compound; case; theory; remark; log10 of the reaction probability per collision from the gas (300 °C, if the layer doesn't block it)
reaction Ni(CH2CHCH2)(Cp)* → Ni(CH2CHCH2)* + (Cp)* on Ni-terminated δ-Ni2Si(100) (axes b < a < c) precovered with 1.9 CH2CHCH2 per nm²; 1.05 nm² cell; harmonic transition-state theory on rev-vdW-DF2; "this method missed its lab check on clean surfaces' barriers; the layer rearranges into a higher form than its reference, and a lower one may exist; may be too fast, as any rise to the separated fragments isn't counted"; 0.0
the reaction SiH3Cl* → SiH2Cl* + H* on Si-terminated tetragonal MoSi2(112) precovered with 9.7 CO per nm²; 1.24 nm² cell; harmonic transition-state theory on RPBE//rev-vdW-DF2; "the layer has a lower arrangement that the search missed; the surface itself rearranges; counts from the reactant's rearranged layer; the top may be too high, as its layer is in a higher form than the reactant's; may include a further rebuilding of the surface"; -25.6